Calculated properties

* slab model of the monoclinic ZrO₂ (100) surface (P21/c, free-standing, 8 cation layers), clean surface: r2SCAN on r2SCAN+rVV10 geometries (remark: not checked against measurements) γ_surf (mean of both faces) 1.73 J m⁻², ΔE_tot w.r.t. the bulk P21/c phase 373.9 meV per cation, vacuum-level difference ΔE_vac between the two sides (absolute value) 0.00 eV
* a free-standing (001) film of 8 cation layers cut from monoclinic (P21/c) HfO2, in-plane lattice relaxed, with areas as cut, bare: one-shot HSE06 on r2SCAN+rVV10 orbitals and geometries (remark: not checked against measurements) γ_surf (mean of both faces) 1.46 J m⁻², ΔE_tot w.r.t. the bulk P21/c phase 300.4 meV per cation
* a free-standing (110) film of 4 cation layers cut from tetragonal (P42/nmc) Hf0.5Zr0.5O2, indexed on a 3.6 × 3.6 × 5.2 Å cell, Hf and Zr in alternate planes, bare, held to its symmetry: one-shot HSE06 on r2SCAN+rVV10 orbitals and geometries (remark: not checked against measurements; keeps its phase only while its symmetry is held) γ_surf (mean of both faces) 2.03 J m⁻², ΔE_tot w.r.t. the bulk P21/c phase 955.6 meV per cation